Computed values

Q: What does rev-vdW-DF2 give for an isolated sheet of rhombohedral graphite (C) (thickness of 2 layers)?
A: The cleavage energy is 0.4 J/m2.